When Y3IrPtAgIn3 in P3 is calculated with r2SCAN meta-GGA, the density of states N(E) averaged over approximately E_F ± 0.4 eV is 0.524 states/eV per atom.

We ran HSE06 hybrid DFT on gold incorporated on the silicon sublattice in α-Co2Si (on 1 of 8 sublattice sites) (remark: doubtful: the cells may be in different spin or electronic states, so their differences needn't come from the stated change) and found that its density of states N(E) averaged over approximately E_F ± 0.4 eV is 0.212 states/eV per atom, its spin polarization around the Fermi energy is 7.86 %, its total spin moment m_s of the cell is 21.58 μB and its largest on-site spin moment is 2.002 μB.

We ran HSE06 hybrid DFT on copper incorporated on the palladium sublattice in Pd3Pt5 in R-3m (on 1 of 12 sublattice sites) and found that its density of states N(E) averaged over approximately E_F ± 0.4 eV is 1.122 states/eV per atom.

When Pd9CuBi2 in P4/mmm is calculated with vdW-DF3-opt2, the density of states N(E) averaged over approximately E_F ± 0.4 eV is 0.686 states/eV per atom.

When Cu substituting for Ag in ScPd2Ag in P4/mmm (1 in 8) is calculated with HSE06 hybrid DFT, the density of states N(E) averaged over approximately E_F ± 0.4 eV is 0.296 states/eV per atom.

We ran N12 on Ni2Pd8Fe in C2/m and found that its density of states N(E) averaged over approximately E_F ± 0.4 eV is 1.305 states/eV per atom, its spin polarization around the Fermi energy is -43.68 % and its largest on-site spin moment is 3.133 μB.

When a neutral Cr-on-Co antisite in Nb2Cr3Co in R-3m (24-atom cell) is calculated with DFT (PBEsol), the density of states N(E) averaged over approximately E_F ± 0.4 eV is 1.266 states/eV per atom.

We ran DFT-LDA on a neutral C interstitial in YZr3N4 in Pm-3m (32-atom cell) and found that its density of states N(E) averaged over approximately E_F ± 0.4 eV is 0.258 states/eV per atom.

When Zr5TaCoGa2 in Ama2 (far pair) is calculated with rev-vdW-DF2, the density of states N(E) averaged over approximately E_F ± 0.4 eV is 1.042 states/eV per atom.

When CuAgHf2 in P4mm is calculated with optB88-vdW, the density of states N(E) averaged over approximately E_F ± 0.4 eV is 0.516 states/eV per atom.

We ran DFT-LDA on Si substituting for Ge in ZrGe in Pnma (1 in 16) and found that its density of states N(E) averaged over approximately E_F ± 0.4 eV is 0.322 states/eV per atom.

When tantalum incorporated on the molybdenum sublattice (8-fold site) in Mo4WNb3 in P4/mmm (12.5% Ta-doped) is calculated with HSE06 hybrid DFT, the density of states N(E) averaged over approximately E_F ± 0.4 eV is 0.507 states/eV per atom.

We ran MS1 on V3Ta3Si2 in R32 and found that its density of states N(E) averaged over approximately E_F ± 0.4 eV is 1.072 states/eV per atom and its E_mix (ref. V3Si and Ta3Si, both Pm-3n) is 25.28 meV/atom.

We ran r2SCAN meta-GGA on Ti2WSiC4 in P3m1 and found that its density of states N(E) averaged over approximately E_F ± 0.4 eV is 0.329 states/eV per atom.

When chromium incorporated on the niobium sublattice (site 1 of 3) in Al2MoNb3C2 in P3m1 (on 1 of 12 sublattice sites) is calculated with HSE06 hybrid DFT, the density of states N(E) averaged over approximately E_F ± 0.4 eV is 0.315 states/eV per atom.

We ran r2SCAN+rVV10 on oxygen incorporated on the carbon sublattice (site 1 of 2) in Nb2TaC3 in C2/m (on 1 of 18 sublattice sites) and found that its density of states N(E) averaged over approximately E_F ± 0.4 eV is 0.325 states/eV per atom.

We ran HISS on zinc incorporated on the silver sublattice (next to 11 Ag and 1 As) in Ag8As in I4/mmm (on 1 of 24 sublattice sites) and found that its density of states N(E) averaged over approximately E_F ± 0.4 eV is 0.251 states/eV per atom.

When a neutral aluminum-on-cobalt antisite in Al2CuCo in Fm-3m (32-atom simulation cell) is calculated with HSE06 hybrid DFT, the density of states N(E) averaged over approximately E_F ± 0.4 eV is 0.312 states/eV per atom.

We ran optB88-vdW on Zn5Ag2Au5 in C2/m and found that its density of states N(E) averaged over approximately E_F ± 0.4 eV is 0.287 states/eV per atom.

We ran SOGGA on nickel incorporated on the iron sublattice in Al2Rh3Fe in P4/mmm (on 1 of 4 sublattice sites) and found that its density of states N(E) averaged over approximately E_F ± 0.4 eV is 0.527 states/eV per atom, its spin polarization around the Fermi energy is -47.12 %, its total spin moment m_s of the cell is 13.97 μB and its largest on-site spin moment is 3.200 μB.

We ran TM on Sn substituting for Sc in ScTe in P63/mmc (25% Sn) and found that its density of states N(E) averaged over approximately E_F ± 0.4 eV is 0.635 states/eV per atom.

We ran r2SCAN meta-GGA on AlCu3Ti2 in P63/mmc and found that its density of states N(E) averaged over approximately E_F ± 0.4 eV is 0.631 states/eV per atom, its spin polarization around the Fermi energy is 11.78 % and its largest on-site spin moment is 1.199 μB.

We ran optB86b-vdW on Zr3AgZn2 in P4/mmm and found that its density of states N(E) averaged over approximately E_F ± 0.4 eV is 0.889 states/eV per atom.

When lead incorporated on the tantalum sublattice in 1T-TaS2 (on 1 of 18 sublattice sites) is calculated with vdW-DF3-opt2 (remark: doubtful: the cells may differ in a second way, such as a distortion that only some of them made, so their differences needn't come from the stated change), the density of states N(E) averaged over approximately E_F ± 0.4 eV is 0.427 states/eV per atom.

We ran MS0 on Ga3Ta2Hf3 in P63/mcm and found that its density of states N(E) averaged over approximately E_F ± 0.4 eV is 0.569 states/eV per atom.

We ran HSE06 hybrid DFT on rhodium incorporated on the iridium sublattice (4-fold site) in Sn2Ir2Ba in Cmme (on 1 of 12 sublattice sites) and found that its density of states N(E) averaged over approximately E_F ± 0.4 eV is 0.465 states/eV per atom.

We ran DFT (PBEsol) on the neutral strontium self-interstitial in Zn4Pt2Sr in P42/mnm (28-atom simulation cell) and found that its density of states N(E) averaged over approximately E_F ± 0.4 eV is 0.296 states/eV per atom.

When AlNb4C3 in P63/mmc is calculated with DFT-LDA, the density of states N(E) averaged over approximately E_F ± 0.4 eV is 0.308 states/eV per atom.

When Ta15W in Pm-3m is calculated with HSE06 hybrid DFT, the density of states N(E) averaged over approximately E_F ± 0.4 eV is 1.041 states/eV per atom.

When La8Ni6CO15 in C2/m is calculated with DFT-LDA, the density of states N(E) averaged over approximately E_F ± 0.4 eV is 0.493 states/eV per atom, the spin polarization around the Fermi energy is -19.90 % and the largest on-site spin moment is 0.378 μB.

We ran DFT (PBEsol) on zirconium incorporated on the yttrium sublattice (next to 2 Au and 4 Se) in AuY5Se4 in I4/m (on 1 of 20 sublattice sites) and found that its density of states N(E) averaged over approximately E_F ± 0.4 eV is 0.422 states/eV per atom.

When Cu substituting for Ga in Ti2GaC MAX phase in P63/mmc (12.5% Cu) is calculated with r2SCAN meta-GGA, the density of states N(E) averaged over approximately E_F ± 0.4 eV is 0.447 states/eV per atom.